HSE06 + SOC predicts that p-type carriers in trigonal O6SnTi2 [No. 162] has a highest power factor over relaxation time (300 K) of 14 ×10¹⁰ W/(m K² s), a highest power factor over relaxation time (600 K) of 34 ×10¹⁰ W/(m K² s) and a highest power factor over relaxation time (900 K) of 49 ×10¹⁰ W/(m K² s).
HSE06 + SOC predicts that holes in Be2SeS [P-4m2] has a highest power factor over relaxation time (300 K) of 8.7 ×10¹⁰ W/(m K² s), a highest power factor over relaxation time (600 K) of 32 ×10¹⁰ W/(m K² s) and a highest power factor over relaxation time (900 K) of 66 ×10¹⁰ W/(m K² s).
r²SCAN + SOC predicts that holes in RbBO2 [R-3c] (remark: The holes are so heavy that they may hop rather than move in bands, which the calculation assumes) has a highest power factor over relaxation time (300 K) of 5.1 ×10¹⁰ W/(m K² s), a highest power factor over relaxation time (600 K) of 5.0 ×10¹⁰ W/(m K² s) and a highest power factor over relaxation time (900 K) of 4.0 ×10¹⁰ W/(m K² s).
HSE06 + SOC predicts that holes in monoclinic GaAlO3 [C2/m] has a highest power factor over relaxation time (300 K) of 20 ×10¹⁰ W/(m K² s), a highest power factor over relaxation time (600 K) of 35 ×10¹⁰ W/(m K² s) and a highest power factor over relaxation time (900 K) of 40 ×10¹⁰ W/(m K² s).
HSE06 + SOC predicts that electrons in LaAg5F8 [I-4m2] has a highest power factor over relaxation time (300 K) of 3.1 ×10¹⁰ W/(m K² s), a highest power factor over relaxation time (600 K) of 8.6 ×10¹⁰ W/(m K² s) and a highest power factor over relaxation time (900 K) of 15 ×10¹⁰ W/(m K² s).
HSE06 + SOC gives electrons in Y4N2SeS2 [C2/m] a highest power factor over relaxation time (300 K) of 8.5 ×10¹⁰ W/(m K² s), a highest power factor over relaxation time (600 K) of 18 ×10¹⁰ W/(m K² s) and a highest power factor over relaxation time (900 K) of 25 ×10¹⁰ W/(m K² s).
HSE06 + SOC predicts that p-type carriers in monoclinic niobium pentoxide [No. 11] has a highest power factor over relaxation time (300 K) of 13 ×10¹⁰ W/(m K² s), a highest power factor over relaxation time (600 K) of 23 ×10¹⁰ W/(m K² s) and a highest power factor over relaxation time (900 K) of 26 ×10¹⁰ W/(m K² s).
HSE06 + SOC predicts that conduction electrons in monoclinic yttrium tantalate [No. 14] has a highest power factor over relaxation time (300 K) of 9.7 ×10¹⁰ W/(m K² s), a highest power factor over relaxation time (600 K) of 21 ×10¹⁰ W/(m K² s) and a highest power factor over relaxation time (900 K) of 32 ×10¹⁰ W/(m K² s).
HSE06 + SOC gives electrons in RbScO2 [R-3m] a highest power factor over relaxation time (300 K) of 11 ×10¹⁰ W/(m K² s), a highest power factor over relaxation time (600 K) of 31 ×10¹⁰ W/(m K² s) and a highest power factor over relaxation time (900 K) of 56 ×10¹⁰ W/(m K² s).
r²SCAN + SOC predicts that p-type carriers in orthorhombic barium dititanate [No. 62] (remark: The holes are so heavy that they may hop rather than move in bands, which the calculation assumes) has a highest power factor over relaxation time (300 K) of 15 ×10¹⁰ W/(m K² s), a highest power factor over relaxation time (600 K) of 20 ×10¹⁰ W/(m K² s) and a highest power factor over relaxation time (900 K) of 22 ×10¹⁰ W/(m K² s).
r²SCAN + SOC gives p-type carriers in orthorhombic CdCsSe3Y [No. 63] a highest power factor over relaxation time (300 K) of 6.2 ×10¹⁰ W/(m K² s), a highest power factor over relaxation time (600 K) of 14 ×10¹⁰ W/(m K² s) and a highest power factor over relaxation time (900 K) of 21 ×10¹⁰ W/(m K² s).
HSE06 + SOC gives electrons in La2N2S [C2/c] a highest power factor over relaxation time (300 K) of 29 ×10¹⁰ W/(m K² s), a highest power factor over relaxation time (600 K) of 65 ×10¹⁰ W/(m K² s) and a highest power factor over relaxation time (900 K) of 89 ×10¹⁰ W/(m K² s).
r²SCAN + SOC predicts that p-type carriers in orthorhombic CuS3ScSr [No. 63] (remark: The undoped crystal's own electrons and holes change the coefficient by 10 μV/K or more up to 10¹⁸ per cm³ at 900 K, and the second set's often at heavier doping and lower temperature too. Those values hang on the gap, and on giving electrons and holes the same relaxation time. r2SCAN usually makes a gap too narrow. HSE06 gives these bands a gap of 1.88 eV) has a highest power factor over relaxation time (with a coefficient of at least 100 microvolt per K, 300 K) of 7.1 ×10¹⁰ W/(m K² s).
r²SCAN + SOC gives holes in BaSr2As4 [Fdd2] (remark: The undoped crystal's own electrons and holes change the coefficient by 10 μV/K or more up to 10¹⁸ per cm³ at 600 K and up to 10¹⁹ at 900 K, and the second set's often at heavier doping and lower temperature too. Those values, of which some even have their sign reversed, hang on the gap, and on giving electrons and holes the same relaxation time. r2SCAN usually makes a gap too narrow. HSE06 gives these bands a gap of 1.11 eV) a highest power factor over relaxation time (300 K) of 12 ×10¹⁰ W/(m K² s), a highest power factor over relaxation time (600 K) of 19 ×10¹⁰ W/(m K² s) and a highest power factor over relaxation time (900 K) of 22 ×10¹⁰ W/(m K² s).
HSE06 + SOC gives holes in Pt3In7 [Im-3m] a highest power factor over relaxation time (300 K) of 0.012 ×10¹⁰ W/(m K² s).
HSE06 + SOC gives conduction electrons in rhombohedral strontium stannate [No. 167] a highest power factor over relaxation time (300 K) of 2.4 ×10¹⁰ W/(m K² s), a highest power factor over relaxation time (600 K) of 6.6 ×10¹⁰ W/(m K² s) and a highest power factor over relaxation time (900 K) of 12 ×10¹⁰ W/(m K² s).
HSE06 + SOC predicts that conduction electrons in monoclinic BrH2O6RbSe2Zn [No. 13] has a highest power factor over relaxation time (300 K) of 4.3 ×10¹⁰ W/(m K² s), a highest power factor over relaxation time (600 K) of 12 ×10¹⁰ W/(m K² s) and a highest power factor over relaxation time (900 K) of 18 ×10¹⁰ W/(m K² s).
HSE06 + SOC gives conduction electrons in tetragonal Ag2BGaS4 [No. 82] a highest power factor over relaxation time (300 K) of 1.9 ×10¹⁰ W/(m K² s), a highest power factor over relaxation time (600 K) of 5.2 ×10¹⁰ W/(m K² s) and a highest power factor over relaxation time (900 K) of 13 ×10¹⁰ W/(m K² s).
HSE06 + SOC gives p-type carriers in alpha-hafnium oxide phosphate [No. 12] a highest power factor over relaxation time (300 K) of 11 ×10¹⁰ W/(m K² s), a highest power factor over relaxation time (600 K) of 19 ×10¹⁰ W/(m K² s) and a highest power factor over relaxation time (900 K) of 21 ×10¹⁰ W/(m K² s).
HSE06 + SOC predicts that p-type carriers in 3R-zirconium dichloride has a highest power factor over relaxation time (300 K) of 15 ×10¹⁰ W/(m K² s), a highest power factor over relaxation time (600 K) of 32 ×10¹⁰ W/(m K² s) and a highest power factor over relaxation time (900 K) of 47 ×10¹⁰ W/(m K² s).
HSE06 + SOC gives holes in Ba2ZrTiN4 [P4mm] a highest power factor over relaxation time (with a coefficient of at least 100 microvolt per K, 300 K) of 25 ×10¹⁰ W/(m K² s).
HSE06 + SOC predicts that p-type carriers in orthorhombic ordered Mg0.5Zn0.5S [No. 26] has a highest power factor over relaxation time (with a coefficient of at least 100 microvolt per K, 300 K) of 13 ×10¹⁰ W/(m K² s).
r²SCAN + SOC gives p-type carriers in tetragonal CuGaMg2Se4 [No. 121] a highest power factor over relaxation time (300 K) of 16 ×10¹⁰ W/(m K² s), a highest power factor over relaxation time (600 K) of 33 ×10¹⁰ W/(m K² s) and a highest power factor over relaxation time (900 K) of 38 ×10¹⁰ W/(m K² s).
HSE06 + SOC gives p-type carriers in monoclinic B8O [No. 8] a highest power factor over relaxation time (300 K) of 18 ×10¹⁰ W/(m K² s), a highest power factor over relaxation time (600 K) of 47 ×10¹⁰ W/(m K² s) and a highest power factor over relaxation time (900 K) of 76 ×10¹⁰ W/(m K² s).